Formula; Case; Theory; Remark; Result
O vacancy near the interface of HfO2/SiO2 on Si(110); Si-coordinated site (CN = 2) in a-SiO2, d = 0.2 Å from interface 1, upper Si(110) face in contact with SiO2; HSE06; one site in one model; "net spin moment (charge state 0) 0.00 μB; shortest distance across the vacancy, Si-Si (charge state 0) 2.36 Å"
Si on C's site near the interface of SiO2 on 4H-SiC(1-100); 5.6 Å into the 4H-SiC from interface 2, at a site bonded to 4 Si; HSE06; one site in one model; "net spin moment (charge state 0) 0.00 μB; length of the Si atom's shortest bond, to Si (charge state 0) 2.144 Å; intrinsic atomic orbital (IAO) charge of the Si atom (charge state 0) -0.26 e"
V_O defect in the vicinity of the interface between Al2O3 and the As-terminated (001) surface of GaAs; depth 5.9 Å into a-Al2O3 above interface 1, the upper GaAs(001) face with As termination, bonded to 3 Al; HSE06; one site in one model; "net spin moment (charge state 0) 0.00 μB; shortest distance across the vacancy, Al-Al (charge state 0) 2.77 Å"
single Si vacancy in the near-interface region of SiO2 on (111)-oriented Si; site bonded to 1 O + 3 Si, 0.7 Å into Si from interface 2; HSE06; "one site in one model; the defect moves or rebonds away from this site"; "net spin moment (charge state +2) 0.00 μB; shortest distance across the vacancy, O-Si (charge state +2) 1.71 Å"
NH2-containing Si_3≡Si dangling-bond site near the Al2O3/Si(001) interface; top interface Al2O3/Si(001), no. 1, 0.9 Å on the Si side; HSE06; "one site in one model; the passivant also bonds to other atoms; its depth differs with its charge"; net spin moment (charge state 0) 0.00 μB
Ga vacancy near the interface of a HfO2 layer on a GaN(0001) substrate; depth 0.9 Å in GaN, interface 1 = Ga-polar (0001) GaN meeting HfO2, 3 N + 1 O nearest neighbours; HSE06; one site in one model; "net spin moment (charge state 0) 1 μB; shortest distance across the vacancy, N-N (charge state 0) 1.42 Å; largest Hirshfeld spin of one atom, on N (charge state 0) 0.67 μB"
single B atom on free-standing monolayer h-BN with a four-atom hole (one N and its three neighbours) whose 6 edge atoms are each terminated by one H; as landed; HSE06-D3(BJ) on r²SCAN+rVV10 geometries; bonds of the sheet break open; "net spin moment 1 μB; calculated gap between the filled and empty levels at Γ (in a periodic sheet of 74 atoms) 2.73 eV"
sulfur vacancy with an added oxygen atom near the interface of amorphous SiO2 deposited on monolayer MoS2; 1.5 Å from interface 1 in monolayer MoS2; HSE06+D3(BJ); one site in one model; "net spin moment (charge state 0) 0.00 μB; length of the O atom's shortest bond, to Mo (charge state 0) 2.047 Å; intrinsic atomic orbital (IAO) charge of the O atom (charge state 0) -0.68 e"
In_P near the Al2O3/InP(001) interface with In termination of the InP; 7.8 Å into the InP from interface 2, the lower cation-terminated (001) face of InP against Al2O3, at a site bonded to 4 In; HSE06; "one site in one model; its depth differs with its charge"; "net spin moment (charge state +4) 0.00 μB; length of the In atom's shortest bond, to P (charge state +4) 2.811 Å; intrinsic atomic orbital (IAO) charge of the In atom (charge state +4) 0.23 e"
oxygen vacancy with 2 incorporated hydrogen atoms near the interface of monoclinic HfO2(001) on amorphous SiO2; 6.2 Å deep in a-SiO2, measured from interface 1; HSE06; "one site in one model; its depth differs with its charge"; "net spin moment (charge state +1) 1 μB; largest Hirshfeld spin of one atom, on Si (charge state +1) 0.47 μB"
As vacancy with added H near the interface of Al2O3 on cation-terminated In0.5Ga0.5As(001); 7.9 Å into the In0.5Ga0.5As from interface 1, its upper cation-terminated (001) face against Al2O3; HSE06; one site in one model; "net spin moment (charge state 0) 0.00 μB; length of the H atom's shortest bond, to Ga (charge state 0) 1.571 Å; intrinsic atomic orbital (IAO) charge of the H atom (charge state 0) -0.13 e"
one H2 molecule on free-standing pristine monolayer 1H-MoS2; at the transition state for passing through; RPBE-D3(0) on r²SCAN+rVV10 geometries; "the gas bonds to the opening on its way, and may stay there; the molecule splits and forms again on the way"; net spin moment 2 μB